1. orthorhombic CaYCuTe3 in Cmcm: DFT-HSE06 theoretical smallest direct gap 1.48 eV, theoretical band gap including spin-orbit coupling 0.92 eV, theoretical lowest direct energy gap with spin–orbit effects 1.25 eV
2. MgCoSi in P4/nmm: DFT-r2SCAN bulk modulus B 112 GPa
3. Tl2BrCl in Fm-3m: r2SCAN+rVV10 nearest-neighbour bond length d(Tl–Br) 3.35 angstrom, nearest-neighbour bond length d(Tl–Cl) 3.35 angstrom
4. InCrWO6 in P-31c: r2SCAN+U nearest-neighbour bond length d(W–O) 1.92 angstrom, nearest-neighbour bond length d(Cr–O) 1.98 angstrom, nearest-neighbour bond length d(In–O) 2.18 angstrom
5. orthorhombic Ca2MnAs2 in Cmc21: r2SCAN + spin-orbit coupling MAE density 0.065 MJ/m³, magnetic anisotropy energy (MAE) 0.050 meV per magnetic atom
6. tetragonal K2Na(NH2)3 in P42/m: DFT-r2SCAN principal EFG component V_zz at the Na site 0.69 ×10²¹ V/m², EFG asymmetry (Na) 0.40, absolute value of the nuclear quadrupole coupling constant of sodium 1.74 MHz, max. NQR freq. (Na) 0.895 MHz
7. orthorhombic CsAgUSe3 in Cmcm: r2SCAN+rVV10 300 K effective density of valence-band states N_V 5.3e+19 cm^-3, E(VB) − E(VB−1) in the spin channel of the valence-band maximum 0.04 eV, separation of the valence-band edges of the two spin channels 0.90 eV
8. orthorhombic K2TlBi in Pbcm: r2SCAN+rVV10 electronic density of states at the Fermi level N(E_F) 0.32 per eV per atom
9. tetragonal Sr3TiO5 in I4/mcm: DFT-r2SCAN average electron effective mass 1.40 m_0
10. triclinic WNi5Ir4 in P-1: DFT-r2SCAN plasma frequency 3.78 eV, RMS Fermi velocity 2.71 ×10⁵ m/s, ρλ 10.3 ×10⁻¹⁶ Ω m², plasma frequency along the direction where it is lowest 3.06 eV, ω_p,max 4.50 eV, ρλ product along the best axis 7.83 ×10⁻¹⁶ Ω m²
11. tetragonal TiRh2Zn in P4/mmm: DFT-r2SCAN average QTAIM atomic volume of Ti 8.9 Å3, average QTAIM atomic volume of Rh 17.8 Å3, average QTAIM atomic volume of Zn 11.3 Å3
12. cubic LiMgPtAl in F-43m: DFT-r2SCAN Pt 5d orbital occupancy per atom 9.3, platinum 5d band centre (filled states only, Fermi level at zero) -3.78 eV, Al 3p orbital occupancy per atom 2.9, aluminum 3p band centre (filled states only, Fermi level at zero) -3.03 eV
13. Hf6Sn2Si in P-62m, 119Sn Mössbauer spectrum: DFT-r2SCAN isomer shift (IS) at the Sn site relative to CaSnO3 or SnO2 1.62 mm/s, ΔE_Q(Sn) -0.83 mm/s, principal EFG component V_zz at the Sn site 10.0 ×10²¹ V/m², EFG asymmetry (Sn) 0.00
14. Tl6MgBr8 in Fm-3m: r2SCAN+rVV10 formation energy -1.05 eV per atom
15. rhombohedral LaY2ScS6 in R3: r2SCAN+rVV10 shear modulus 25.3 GPa, Young's modulus of elasticity 67.9 GPa, Poisson ratio 0.34, D_calc 3.68 g/cm^3, bulk modulus B 71.3 GPa, elastic anisotropy index Aᵁ 0.28
16. Pu2Br3Cl in C2/m: r2SCAN+U Cl 3p orbital occupancy per atom 5.3, occupied Cl 3p band center relative to the valence band maximum -6.41 eV